rev-vdW-DF2 predicts that the reaction Ru(acac)2(CO)2(g) + 25/2 O2(g) → Ru(s) + 12 CO2(g) + 7 H2O(g) (acac: acetylacetonate) (remark: this method missed its lab check, putting depositions too far uphill) has an E_elec(products) − E_elec(reactants) of -51.24 eV, a free energy of reaction, ΔG_r, at 200 °C and a partial pressure of 1 bar for each gas of -54.41 eV, a free energy of reaction, ΔG_r, at 300 °C and a partial pressure of 1 bar for each gas of -55.10 eV and a free energy of reaction, ΔG_r, at 400 °C and a partial pressure of 1 bar for each gas of -55.79 eV.

optB88-vdW//rev-vdW-DF2 predicts that the reaction MoO2I2(g) + 3 BH3(g) → Mo(s) + BHI2(g) + 2 BH2OH(g) + H2(g) (remark: this method missed its lab check, putting depositions too far uphill) has an E_elec(products) − E_elec(reactants) of -3.25 eV, a free energy of reaction, ΔG_r, at 200 °C and a partial pressure of 1 bar for each gas of -2.97 eV, a free energy of reaction, ΔG_r, at 300 °C and a partial pressure of 1 bar for each gas of -2.96 eV and a free energy of reaction, ΔG_r, at 400 °C and a partial pressure of 1 bar for each gas of -2.94 eV.

rev-vdW-DF2 gives the reaction RhF6(g) + 2 (CH3)2NNH2(g) → Rh(s) + 2 CH3NCH2(g) + N2(g) + 6 HF(g) (remark: this method missed its lab check, putting depositions too far uphill) an E_elec(products) − E_elec(reactants) of -6.18 eV, a free energy of reaction, ΔG_r, at 200 °C and a partial pressure of 1 bar for each gas of -10.85 eV, a free energy of reaction, ΔG_r, at 300 °C and a partial pressure of 1 bar for each gas of -11.73 eV and a free energy of reaction, ΔG_r, at 400 °C and a partial pressure of 1 bar for each gas of -12.61 eV.

optB88-vdW//rev-vdW-DF2 predicts that the reaction TiCpCl3(g) + Si2Cl6(g) + 7 H2(g) → TiSi2(s) + 5/2 C2H4(g) + 9 HCl(g) (remark: this method missed its lab check, putting depositions too far uphill) has an E_elec(products) − E_elec(reactants) of 8.11 eV, a free energy of reaction, ΔG_r, at 200 °C and a partial pressure of 1 bar for each gas of 6.21 eV, a free energy of reaction, ΔG_r, at 300 °C and a partial pressure of 1 bar for each gas of 5.76 eV and a free energy of reaction, ΔG_r, at 400 °C and a partial pressure of 1 bar for each gas of 5.32 eV.